PBEsol + Landauer transport gives nickel at the symmetric [-111] tilt boundary Σ7 (321) of bcc molybdenum (Mo-site substitution, solute areal density 2.69 nm⁻²) (remark: the same calculation in r2SCAN missed its lab check on pure metals' clean boundaries; may not be converged) a solute-induced increase in specific grain boundary resistance of 0.166 fΩ m², a RA product of 0.904 fΩ m², a mean electron reflection probability of 52.7 % and a Landauer G/A of 0.5825 ×10¹⁵ S/m².
DFT (r2SCAN) predicts that the Al_Zr–N_O complex in ZrHfO4 (Pc, #7) (polar orthorhombic phase, Hf and Zr in alternate (001) planes, charge +3, at a 3-fold site of O, C1 symmetry, atom: the defect's N, with 2 O and 1 Al as neighbours) has an Einstein frequency along the stiffest axis (all other atoms fixed) of 937 cm⁻¹, a middle principal Einstein frequency of the atom with the rest of the lattice held fixed of 749 cm⁻¹ and a lowest principal Einstein frequency of the atom with the rest of the lattice held fixed of 416 cm⁻¹.
rev-vdW-DF2 predicts that an ordered monolayer of the sulfonic acid C8H18O3S (R-SO3H → RSO3* + H*, R = octyl, H* on a surface anion) on clean rutile SnO2 (110) surface (coverage 4.66 molecules nm⁻², 2 per surface cell) (remark: not checked against measurements; sensitive to the slab's thickness; not every molecule is bonded to the surface) has an energy of reaction per attached molecule starting from the unfunctionalised substrate and the gas (negative if downhill) of -2.65 eV and an area-normalized reaction energy with respect to the uncoated substrate and the vapor (negative values favorable) of -12.3 eV/nm².
rev-vdW-DF2 gives the dissociation of adsorbed SiCl2I2 into adsorbed SiClI2 and Cl on the Si/Ti-terminated Ti5Si3(0001) surface (remark: this method missed its lab check; the program warned about an electronic state; it probably has a faster way to split; only an estimate, as no saddle converged; a reactant or product has no intact minimum) a transition-state energy referenced to the vapor-phase reactant of -2.99 eV.
harmonic transition-state theory on RPBE//rev-vdW-DF2 gives the reaction Ir(C2H4)2(acac)* → Ir(CH3C(O)CC(CH3)O)(C2H4)2* + H* on Ir(211) precovered with 2.2 B per nm² (1.82 nm² cell, acac: acetylacetonate) (remark: may be too fast, as any rise to the separated fragments isn't counted) a log10 of the reactive sticking probability at 300 °C of -8.7.
hybrid DFT (HSE06) gives the Bi_Si–S_Si complex in c-Si (total magnetic moment 0 μB for q = +1 and 1 μB for q = 0) (remark: it has rearranged away from the named sites; such barriers missed their lab check, and real ones can be far lower) a Marcus barrier for conduction-band electron capture by the +1 charge state of 0.03 eV.
r2SCAN-D4/SMD//B3LYP-D4 gives Si–Si bond scission in SiH2F-SiH3 (Si cluster model) by aqueous F⁻ in the presence of NH4⁺ (with 3 extra waters treated explicitly, 1 mol L⁻¹ preassembled etchant, via an associative path other than the lowest path identified) (remark: this method missed its lab check; rough, as a constrained structure stands in for a saddle) a Gibbs energy of activation at 25 °C taken as the largest increase from the reactants or any preceding minimum of 64.3 kJ/mol.
PBEsol ΔSCF on r2SCAN+rVV10 geometries gives a C atom (in C5H13O2Si; bonded to 3 H and O; one of 2 alike) of reacted Si(nPr)(OMe)3 (split into C5H13O2Si (on W) and CH3O (on W)) on clean (110) surface of tungsten (surface coverage 0.67 nm⁻²) (remark: its lab check passed, but had no case like this; other products may be lower) a BE(C 1s) relative to the Fermi edge with single-line experimental calibration of 286.25 eV.
DFT (r2SCAN) gives AlAs (F-43m) (in tension along [210], other stresses relaxed) an ε_trans (⊥ load, ⊥ [001]) at ε_axial = +30% of 0.5 %.
DFT (r2SCAN) gives an ordered alloy with Rh on 1 of 16 Ru sites in Ru (P63/mmc) (neutral Ru15Rh cell of symmetry P-6m2, in tension along [0001], other stresses relaxed) a length of the most stretched Ru–Ru bond at 0% tensile strain of 2.644 Å, a length of the most stretched Ru–Ru bond at 1% tensile strain of 2.658 Å, a length of the most stretched Ru–Ru bond at 2.5% tensile strain of 2.680 Å, a length of the most stretched Ru–Ru bond at 5% tensile strain of 2.716 Å, a length of the most stretched Ru–Ru bond at 7.5% tensile strain of 2.756 Å and a length of the most stretched Ru–Ru bond at 8.8% tensile strain of 2.798 Å.
hybrid DFT (HSE06) predicts that the Al_Hf–V_O complex in polar orthorhombic HfO2 (Pca2_1, #29) (charge +2, spin 1/2, on the O site with 4 Hf at a mean 2.18 Å, about C1 symmetry, nucleus: Hf with 6 O at 2.00 to 2.20 Å, 3.24 Å from the atom with the most spin) (remark: the electron may be partly the host's own; the isotropic part lacks core polarization) has a ¹⁷⁷Hf principal hyperfine coupling constant (smallest in magnitude) of -3.79 MHz, an intermediate-magnitude principal value of the ¹⁷⁷Hf hyperfine tensor of -3.92 MHz and a ¹⁷⁷Hf principal hyperfine coupling constant (largest in magnitude) of -4.48 MHz.
ωB97M-V/SMD//B3LYP-D4 with no outer waters gives the aqueous conversion of [Ba(C2H4NO2)(H2O)8]⁺ (capped square antiprismatic, singlet, ligand bound by 1 carboxyl O) to [Ba(C2H4NO2)(H2O)7]⁺ (dodecahedral, singlet, ligand bound by 1 carboxyl O) (balanced by liquid water; ligand, in any protonation state: glycinate) (remark: not checked against measurements) a ΔG°(25 °C) of 0.1 kJ/mol.
RPBE ΔSCF on r2SCAN+rVV10 geometries gives a C atom (bonded to 3 H and N; one of 2 alike) of intact adsorbed SiH3(NMe2) on clean (111) surface of copper (surface coverage 1.14 nm⁻²) (remark: not checked against measurements) a core-level C 1s binding-energy shift (relative to C bonded to 3 H and N in gaseous SiH3(NMe2), after adding the adsorbate-free surface's work function) of -1.18 eV.
optB88-vdW//rev-vdW-DF2 predicts that the reaction AlH(CH3)2* + CuI* → AlH(CH3)2I* + Cu* on Al/Cu-terminated θ-CuAl2(101) (remark: the same calculation in rev-vdW-DF2 missed its lab check) has a reaction barrier referenced to the separately adsorbed reactants of 0.52 eV.
HSE06 ΔSCF on r2SCAN geometries gives an O atom (neighbours Ga at 1.83 Å (which has 4 O), Zn at 2.06 Å (4 O), In at 2.07 Å (5 O); 3.84 Å from the defect) at an O vacancy holding one H (charge -1; as H on metal; the missing O was bonded to 3 In; nearest metals In at 1.9 Å, In at 2.2 Å, In at 2.2 Å, Zn at 3.5 Å and Zn at 3.5 Å) in amorphous mixed oxide of indium, gallium and zinc in the atomic proportions 3:1:2 (remark: not checked against measurements; a learned potential made the glass; it may ionize in a larger cell; metals trap two of the electrons, and in HSE06 such forms are almost never as stable as charge +1; includes a lasting rearrangement of the glass; without the cell's charged background, about 0.2 eV higher per unit of positive charge) an O 1s XPS binding energy shift vs. the mean over O atoms in the defect-free film of 0.00 eV.
r2SCAN+rVV10 predicts that the reaction N-SiH2(NEt2)* + NH2 → N-SiH2(NEtCHMe)* + NH3 (hydrogen abstraction by a radical; following N-H* + SiH2(NEt2)2 → N-SiH2(NEt2)* + HNEt2; the grafted Si is bonded to one NH of the surface) on β-Si3N4(0001) with respective NH2 and NH surface densities of 6.0 and 6.0 nm⁻² (simulation box cross-sectional area: 1.50 nm2) has a saddle-point distance R(N···H) of the bond formed in the reaction of 1.53 Å and a TS bond length of the scissile C-H bond of 1.19 Å.
DFT (r2SCAN) gives Si on Mg's site in MgZn3Se4 (P-43m) (an ordered alloy) a N_unpaired (q = +2) of 0.0, a N_unpaired (q = +1) of 1 and a N_unpaired (q = 0) of 0.0.
one-shot HSE06 on r2SCAN+rVV10 orbitals and geometries gives a P-3m1 hexagonal La2O3 (10-10) film, free-standing, 4 cation layers (2 H2O adsorbed per side per 48 Å², (2×1) surface unit cell, indices of the 3.9 × 3.9 × 6.1 Å bulk cell) (remark: not checked against measurements; the bare film is only metastable; sensitive to the arrangement of H) an ionisation energy minus that of the adsorbate-free film (taken from the bulk valence band edge, mean of both sides) of -0.09 eV.
binary-encounter-Bethe (BEB) theory on G0W0 levels//ωB97X-D3(BJ) predicts that gaseous SeOF3 (name: trifluorooxoselenium) (remark: not checked against measurements) has a Maxwellian-averaged ionization rate coefficient at an electron temperature of 2 eV of 3.1e-17 m³/s, a Maxwellian-averaged ionization rate coefficient at an electron temperature of 3 eV of 4.5e-16 m³/s, a Maxwellian-averaged ionization rate coefficient at an electron temperature of 5 eV of 4.7e-15 m³/s and a Maxwellian-averaged ionization rate coefficient at an electron temperature of 10 eV of 3.5e-14 m³/s.
r2SCAN+rVV10 predicts that a free-standing (011) film of 8 cation layers cut from non-polar orthorhombic (Pbcn) ZrO2 (indexed on a 5.0 × 5.6 × 5.2 Å cell, bare) (remark: this method missed its lab check; the Pbcn crystal isn't quite a minimum; it may have no barrier to the lower form; only metastable) has a percent change in the distance between cation planes 1 and 2 with respect to the bulk (counting inward from each surface and averaging the two) of -3.8 %, a percent change in the distance between cation planes 2 and 3 with respect to the bulk (counting inward from each surface and averaging the two) of -13.1 %, a percent change in the distance between cation planes 3 and 4 with respect to the bulk (counting inward from each surface and averaging the two) of -3.4 % and a percent change in the distance between cation planes 4 and 5 with respect to the bulk (counting inward from each surface and averaging the two) of -4.2 %.
HSE06 on r2SCAN+rVV10 geometries gives an α-In2Se3-type monolayer of AlGaS2Se with S-Al-Se-Ga-S stacking from the bottom (relaxed from a polar start, tetrahedral metal below and octahedral metal above) (remark: not checked against measurements; another form is lower than the polar one) a vertical electric polarisation P_2D (upwards taken as positive) of -15.49 pC/m and a ΔV (vacuum above minus vacuum below) of -1.750 V.
RPBE on rescaled r2SCAN geometries gives a suspended (110)-oriented film, 1.74 nm in thickness, of cubic TaC (Fm-3m, #225) (11-layer slab) a density of states at the Fermi level of 0.365 states/(eV atom).
LC-ωPBE-D3(BJ)/SMD//B3LYP-D4 predicts that NH3 attack on an Al(OH)2(H2O)-OAl(OH)2(H2O) cluster representing Al2O3 with Al–O bond rupture in aqueous medium (3 additional explicit H₂O, etchant at 1 mol L⁻¹, path starting with binding of the new group at the metal center) (remark: this method missed its lab check; includes the metal's uptake of water; the metal may hold too few waters; forms with a further bridge, which can be much lower, were left out) has a Gibbs free energy of the product complex relative to the separated reactants at 25 °C of -1.1 kJ/mol.
ωB97M-V/SMD//B3LYP-D4 predicts that HO2⁻ attack on the Ti-N bond of Ti(OH)3-NHTi(OH)3 in water, with the O-O bond of HO2⁻ kept intact (cluster model of an oxidised Ti nitride surface) (3 additional explicit H₂O, etchant at 1 mol L⁻¹, path starting with binding of the new group at the metal center) (remark: this method missed its lab check; includes the metal's uptake of water; the metal may hold too few waters; forms with a further bridge, which can be much lower, were left out) has an electronic energy of the pre-reaction complex with respect to the separated reactants of -159.2 kJ/mol, a ΔE_elec of TS1 (Ti-O formation) vs. separated reactants of -136.2 kJ/mol, a ΔE_el(INT1, bond intact, new non-aqua ligand on the metal) vs. separated reactants of -148.9 kJ/mol, a second-step (H transfer) transition-state electronic energy relative to the reactants at infinite separation of -145.9 kJ/mol, an electronic energy of IM2 (uncleaved, with a new non-water group attached to the metal) relative to the sum of the isolated reactant energies of -159.9 kJ/mol and an electronic energy of the hydrogen-transfer transition state (TS3) referenced to the infinitely separated reactants of -153.9 kJ/mol.